PBEsol gives Cd3Zn2S3Se2 (space group R3m) (remark: without LO-TO splitting) a top optical phonon of 325 cm⁻¹. PBEsol+SOC predicts that Sr₂TeH₂ (space group I4/mmm, no. 139) has a calculated band gap of 1.46 eV. HSE06 gives Ge₃Se₄O₂ (space group P1, no. 1) (+2.4% (010) biaxial strain) a calculated smallest direct gap of 2.320 eV. PET-MAD-S 1.6+D3(BJ) (machine-learned potential) predicts that MoSnS₄ (space group I-4, no. 82) has a volume of 27.5 Å³ per atom. vdW-DF3-opt2 predicts that YInO₂S (space group P4mm, no. 99) has a mean electron mass of 0.24 electron masses. HSE06 predicts that ordered Sn₀.₅Si₀.₅HfO₄ (space group Cmmm, no. 65) has a calculated band gap of 3.65 eV. EAM (force field) predicts that TiAg (space group Pmma, no. 51) ((010) in-plane biaxial strain of +2.4%, no out-of-plane cell relaxation) has a lowest optical phonon at the zone centre (negative if imaginary) of 53.77 cm⁻¹. PET-MAD-S 1.6 (machine-learned potential) gives HfTi2Mg (space group P4/mmm) a volume of 19.5 Å³ per atom. v2-sregTM gives LiInO₂ (space group R-3m, no. 166) a mean electron mass of 0.33 electron masses. HSE06 predicts that YLuV₂Se₈ (space group I-4, no. 82) has a calculated band gap of 0.85 eV. PBEsol gives MoS₃ (space group Imma, no. 74) (+2% (001) biaxial strain) (remark: without LO-TO splitting) a top optical phonon of 457 cm⁻¹. DSH predicts that LaFBr₂ (space group P6₃/mmc, no. 194) has a calculated band gap of 6.45 eV. LDA predicts that ordered Ca₀.₂₅Sr₀.₇₅S (space group P4/mmm, no. 123) (remark: without LO-TO splitting) has a top optical phonon of 286 cm⁻¹. HSE06 predicts that ZrTa₂Rh₉ (space group P-3m1, no. 164) has a calculated band gap of 0.00 eV. HSE06 predicts that Au₅Ge (space group P-1, no. 2) has a calculated band gap of 0.00 eV. PBEsol predicts that Mo₂WRh₅ (space group Amm2, no. 38) has a volume of 14.1 Å³ per atom. rev-vdW-DF2 gives Zr2TiNbN4 (space group I4/mmm) a density of states within about 0.2 eV of the Fermi level of 0.429 states/eV per atom. r2SCAN predicts that Zn₆HfO₈ (space group Fm-3m, no. 225) has a volume of 10.7 Å³ per atom. optPBE-vdW predicts that MgAu2Se4 (space group I41/a) (remark: doubtful: the gap is so narrow that the bands may be inverted) has a mean electron mass of 0.69 electron masses. HSE06 predicts that BeCu₂Cl₄ (space group I-42m, no. 121) has a calculated band gap of 4.04 eV. rVV10 gives PtSe₂I₆ (space group P-1, no. 2) (remark: doubtful) a hole mass (harmonic mean over directions) of 0.551 m_e. PET-OMAD-S (machine-learned potential) predicts that SrAu₅ (space group F-43m, no. 216) has a bulk modulus of 111 GPa. r2SCAN gives Co₃Si₂ (space group R-3m, no. 166) (lattice parameters set to Co₃Ge₂ values) a mean distance to the nearest neighbour of 2.366 Å and a mean distance from the Si site to its first shell of neighbours of 2.435 Å. PBEsol gives Al₂BAs₂Sb (space group Imm2, no. 44) a calculated smallest direct gap of 1.327 eV. r2SCAN gives KInC₂O₆ (space group R-3, no. 148) a static permittivity of 6.9. PET-OMAD-S (machine-learned potential) gives Ti2WCu (space group P4/mmm) a shear modulus (Hill average) of 44.69 GPa, a Young's modulus (Hill average) of 121.9 GPa, an elastic constant C11 of 199.3 GPa, an elastic constant C12 of 154.5 GPa, an elastic constant C13 of 108.1 GPa and an elastic constant C33 of 204.9 GPa. r²SCAN+rVV10 predicts that MgAu₂F₈ (space group C2/m, no. 12) (remark: doubtful) has a calculated band gap of 2.09 eV. TASK gives CuBr₃ (space group C2/m, no. 12) a density of states within about 0.2 eV of the Fermi level of 1.356 states/eV per atom. PET-MAD-S 1.6 (machine-learned potential) predicts that La₂ZnAl₃ (space group R-3m, no. 166) has an energy of formation of -0.50 eV per atom. PET-MAD-S 1.6 (machine-learned potential) gives Al₇P₅Sb₂ (space group R3m, no. 160) (remark: without LO-TO splitting) a top optical phonon of 454 cm⁻¹. WC predicts that LiHfPdGa (space group F-43m, no. 216) has a mean electron mass of 1.01 electron masses. PBEsol predicts that Fr₂K₂OBr₂ (space group I4/mmm, no. 139) has a volume of 35.8 Å³ per atom.